CN$_2$Ti$_2$Zr (I4mm), (110) facet, film thickness 4.4 Å | r²SCAN | average nearest-neighbor distance ⟨d$_{NN}$⟩ 2.083 angstrom | film thickness (nucleus to nucleus) 2.310 angstrom | closest atom–atom distance 2.035 angstrom
Ta2CN (P3m1), (11-20) surface, 8.1 Å film | GGA-PBEsol | average nearest-neighbor distance ⟨d$_{NN}$⟩ 2.003 angstrom | film thickness (nucleus to nucleus) 6.900 angstrom | closest atom–atom distance 1.950 angstrom
AlCoGaRu (P4mm), (110) facet, film thickness 8.4 Å | GGA-PBE | average nearest-neighbor distance ⟨d$_{NN}$⟩ 2.490 angstrom | film thickness (nucleus to nucleus) 6.612 angstrom | closest atom–atom distance 2.406 angstrom
TiSi (titanium monosilicide) (Cmmm), (010) facet, film thickness 4.1 Å | GGA-PBEsol | average nearest-neighbor distance ⟨d$_{NN}$⟩ 2.595 angstrom | film thickness (nucleus to nucleus) 2.075 angstrom | closest atom–atom distance 2.571 angstrom
CTaW (P3m1), (11-20) facet, film thickness 7.7 Å | GGA-PBEsol | average nearest-neighbor distance ⟨d$_{NN}$⟩ 2.087 angstrom | film thickness (nucleus to nucleus) 6.169 angstrom | closest atom–atom distance 2.031 angstrom
Al$_5$InN$_6$ (P31m), (10-10) facet, film thickness 9.6 Å | GGA-PBE | average nearest-neighbor distance ⟨d$_{NN}$⟩ 1.875 angstrom | film thickness (nucleus to nucleus) 8.485 angstrom | closest atom–atom distance 1.790 angstrom
Cd$_4$MgSe$_3$Te$_2$ (R3m), (11-20) facet, film thickness 8.8 Å | GGA-PBEsol | average nearest-neighbor distance ⟨d$_{NN}$⟩ 2.620 angstrom | film thickness (nucleus to nucleus) 7.531 angstrom | closest atom–atom distance 2.532 angstrom
GeRu$_2$Si (P2$_1$), (001) facet, film thickness 9.7 Å | GGA-PBE | average nearest-neighbor distance ⟨d$_{NN}$⟩ 2.412 angstrom | film thickness (nucleus to nucleus) 8.719 angstrom | closest atom–atom distance 2.336 angstrom
BeZnO2 (P3m1), (11-20) surface, 5.9 Å film | GGA-PBE | average nearest-neighbor distance ⟨d$_{NN}$⟩ 1.650 angstrom | film thickness (nucleus to nucleus) 4.873 angstrom | closest atom–atom distance 1.544 angstrom
CoTe$_2$ (cobalt ditelluride) (Pnnm), (010) facet, film thickness 18.6 Å | GGA-PBEsol | average nearest-neighbor distance ⟨d$_{NN}$⟩ 2.492 angstrom | film thickness (nucleus to nucleus) 17.38 angstrom | closest atom–atom distance 2.391 angstrom
RuO2 (P42/mnm), (001) surface, 6.2 Å film | GGA-PBEsol | average nearest-neighbor distance ⟨d$_{NN}$⟩ 1.855 angstrom | film thickness (nucleus to nucleus) 4.524 angstrom | closest atom–atom distance 1.820 angstrom
N$_2$VW (P-3m1), (10-10) facet, film thickness 7.3 Å | GGA-PBE | average nearest-neighbor distance ⟨d$_{NN}$⟩ 2.046 angstrom | film thickness (nucleus to nucleus) 6.125 angstrom | closest atom–atom distance 1.995 angstrom
TaNbS2Se2 (Cm), sheet, 1 layer | PBE+D3(BJ) | average nearest-neighbor distance ⟨d$_{NN}$⟩ 2.504 angstrom | vertical distance between the top and bottom atoms 3.345 angstrom | lattice parameter a 3.376 angstrom | cell parameter along the b axis 5.863 angstrom
1T-tantalum disulfide, nanosheet, 2 layers thick | r²SCAN+D3(BJ) | average nearest-neighbor distance ⟨d$_{NN}$⟩ 2.466 angstrom | vertical distance between the top and bottom atoms 8.971 angstrom | mean interlayer distance 5.934 angstrom
KCdCl$_3$ (potassium cadmium trichloride) (Pnma), (010) facet, film thickness 6.1 Å | GGA-PBE | average nearest-neighbor distance ⟨d$_{NN}$⟩ 2.625 angstrom | film thickness (nucleus to nucleus) 6.729 angstrom | closest atom–atom distance 2.409 angstrom
GeNiPtSi (P2$_1$), (001) facet, film thickness 14.1 Å | LDA | average nearest-neighbor distance ⟨d$_{NN}$⟩ 2.320 angstrom | film thickness (nucleus to nucleus) 12.62 angstrom | closest atom–atom distance 2.182 angstrom